Computed values

K4InO3 [P-1]
functional: DFT-r2SCAN
hole effective mass at 21° from [101]: 2.5 mₑ
hole effective mass at 26 degrees from the direction perpendicular to the bc plane: 10 mₑ
hole effective mass at 16° from the normal to the ac plane: 12 mₑ

BaPrTcN4 [#11]
functional: DFT-r2SCAN
mh* along b: 1.2 mₑ
valence-band hole effective mass at an angle of 10° to the reciprocal axis c*: 7.4 mₑ
hole effective mass at 10° from the a axis: 12 mₑ

KIn2TiCl6 [P-1]
functional: r2SCAN+U+rVV10
hole effective mass at 10° from the a axis: 1.1 mₑ
hole effective mass at 12° from [1−1−1]: 3.9 mₑ
hole effective mass at 13° from [01−1]: 7.4 mₑ

Cs3H2Br [#164]
functional: r2SCAN+rVV10
basal-plane hole effective mass: 1.5 mₑ
m*h,∥c: 6.1 mₑ

K2MgPu2Se6 [#12]
functional: r2SCAN+rVV10
hole effective mass at 4° from the a axis: 1.4 mₑ
mh* along b: 4.1 mₑ
valence-band hole effective mass at an angle of 4° to the reciprocal axis c*: 14 mₑ

NpSeF [P-6m2]
functional: DFT-r2SCAN
basal-plane hole effective mass: 35 mₑ
m*h,∥c: 0.73 mₑ

C16H16BrNO [#4]
functional: r2SCAN+rVV10
mh* along a: 1.6 mₑ
mh* along b: 26 mₑ

LiCo2O4 [#15]
functional: r2SCAN+U
hole band mass in a direction inclined at 16° to [001]: 2.5 mₑ
mh* along b: 2.7 mₑ
hole effective mass at 16 degrees from the direction perpendicular to the bc plane: 7.3 mₑ

Sr2ZnAs2 [#36]
functional: r2SCAN+rVV10
mh* along a: 0.19 mₑ
mh* along b: 0.87 mₑ
m*h,∥c: 1.2 mₑ

Sr2Co(CO3)F5 [#14]
functional: r2SCAN+U
mh* along a: 2.7 mₑ

O3-NaRhO2 [R-3m]
functional: DFT-r2SCAN
basal-plane hole effective mass: 5.0 mₑ
m*h,∥c: 17 mₑ

NaSrLaH6 [#143]
functional: DFT-r2SCAN
basal-plane hole effective mass: 14 mₑ
m*h,∥c: 0.95 mₑ

Cu2Ga2Se3S [#5]
functional: DFT-r2SCAN
valence-band hole effective mass at an angle of 26° to the reciprocal axis c*: 0.34 mₑ
mh* along b: 0.85 mₑ
hole effective mass at 26° from the a axis: 1.5 mₑ

RaCeO3 [#74]
functional: DFT-r2SCAN
mh* along a: 1.2 mₑ
m*h,∥c: 1.4 mₑ
mh* along b: 2.0 mₑ

C17H19ClO [#2]
functional: r2SCAN+rVV10
hole effective mass at 16° from the normal to the ac plane: 3.4 mₑ
hole effective mass at 2° from the a axis: 24 mₑ

C4H8ClN5 [P-1]
functional: r2SCAN+rVV10
hole effective mass at 20° from the normal to the ac plane: 8.1 mₑ
hole effective mass at 12° from the a axis: 20 mₑ
valence-band hole effective mass at an angle of 4° to the reciprocal axis c*: 44 mₑ

Ge4As2Te7 [#166]
functional: r2SCAN+rVV10
basal-plane hole effective mass: 0.087 mₑ
m*h,∥c: 3.7 mₑ

Cs2VTeSe2 [#12]
functional: r2SCAN+rVV10
mh* along b: 3.1 mₑ
m*h,∥c: 15 mₑ

AgNO3 [#18]
functional: DFT-r2SCAN
mh* along a: 3.3 mₑ
m*h,∥c: 4.1 mₑ
mh* along b: 6.9 mₑ

InAlP2 [#115]
functional: DFT-r2SCAN
basal-plane hole effective mass: 0.44 mₑ
m*h,∥c: 0.56 mₑ

MgTa2(P2O7)3 [#14]
functional: DFT-r2SCAN
hole effective mass at 4 degrees from the direction perpendicular to the bc plane: 4.7 mₑ
hole band mass in a direction inclined at 4° to [001]: 5.5 mₑ
mh* along b: 46 mₑ

NaLiCa2F6 [R3]
functional: DFT-r2SCAN
basal-plane hole effective mass: 36 mₑ
m*h,∥c: 14 mₑ

YCrS3 [#62]
functional: DFT-r2SCAN
mh* along b: 0.34 mₑ
mh* along a: 0.51 mₑ
m*h,∥c: 2.3 mₑ

MgCd2P2 [#164]
functional: DFT-r2SCAN
basal-plane hole effective mass: 0.98 mₑ
m*h,∥c: 0.29 mₑ

CaGeS2 [P21/m]
functional: r2SCAN+rVV10
hole effective mass at 2° from the a axis: 0.28 mₑ
mh* along b: 0.35 mₑ
valence-band hole effective mass at an angle of 2° to the reciprocal axis c*: 8.7 mₑ

C12H6F6N2O [C2/c]
functional: r2SCAN+rVV10
m*h,∥c: 3.0 mₑ
mh* along b: 17 mₑ
mh* (⊥ bc plane): 21 mₑ

trirutile Li2TiF6
functional: DFT-r2SCAN
basal-plane hole effective mass: 3.8 mₑ
m*h,∥c: 5.1 mₑ

Sr2ZnSbAs [#36]
functional: r2SCAN+rVV10
mh* along a: 0.17 mₑ
m*h,∥c: 1.2 mₑ
mh* along b: 1.3 mₑ

SiCl2 [#62]
functional: r2SCAN+rVV10
mh* along b: 0.24 mₑ
mh* along a: 3.5 mₑ
m*h,∥c: 17 mₑ

CsTlTe2 [I4/mcm]
functional: r2SCAN+rVV10
basal-plane hole effective mass: 0.98 mₑ
m*h,∥c: 0.96 mₑ

Sc2TiSe4 [#12]
functional: DFT-r2SCAN
mh* along b: 1.0 mₑ
hole effective mass at 6° from the a axis: 1.2 mₑ
valence-band hole effective mass at an angle of 6° to the reciprocal axis c*: 2.5 mₑ

K3V3O8 [#164]
functional: r2SCAN+U
basal-plane hole effective mass: 3.3 mₑ